Simulation summary

According to transition-state theory on optB88-vdW//r2SCAN+rVV10, tetrakis(ethylmethylamido)hafnium adsorbed on non-crystalline HfO₂ with an areal fluorine density of 6.7 atoms nm⁻² (1.19 nm² cell, gas at 10 Pa) (remark: not checked against measurements; crowded by its periodic images; one patch of a glass that a learned potential made; the slab has a lower form) has a log10(equilibrium coverage) of the molecularly adsorbed species at 250 °C, as a fraction of sites and with reactions neglected of 0.0.
According to transition-state theory on rev-vdW-DF2//r2SCAN+rVV10, H2 adsorbed on a full inhibitor layer of 2,2,6,6-tetramethyl-3,5-heptanedione (enol) (bound by Hthd → C11H19O2* + ½ H2; 1.3 per nm²) on bare W(110) (1.48 nm² cell, gas at 10 Pa) (remark: r2SCAN+rVV10 missed its lab check on layers' densities and losses) has a log10(equilibrium coverage) of the molecularly adsorbed species at 250 °C, as a fraction of sites and with reactions neglected of -7.1.
At the transition-state theory on ωB97M-V//r2SCAN+rVV10 level, MoO2Cl2 adsorbed on a full inhibitor layer of octylphosphonic acid (bound by OctPO3H2 + OH* → PC8H18O3* + H2O; 4.1 per nm²), less one molecule per cell, on a-SiO₂ with a surface OH coverage of 4.1 per nm² (1.45 nm² cell, gas at 10 Pa) (remark: not checked against measurements; one patch of a glass that a learned potential made; the reference layer relaxed to a lower form; the slab has a lower form; with estimated vibrations) shows a log10(equilibrium coverage) of the molecularly adsorbed species at 400 °C, as a fraction of sites and with reactions neglected of -10.1.
At the transition-state theory on r2SCAN+rVV10 level, dicarbonyl(cyclopentadienyl)(ethyl)ruthenium adsorbed on a full inhibitor layer of bis(dimethylamino)dimethylsilane (bound by SiMe2(NMe2)2 → SiC4H12N* + C2H6N*; 1.1 per nm²), less one molecule per cell, on bare TiN(100) surface (1.78 nm² cell, gas at 10 Pa) (remark: not checked against measurements; with estimated vibrations) shows a log10(equilibrium coverage) of the molecularly adsorbed species at 250 °C, as a fraction of sites and with reactions neglected of -4.1.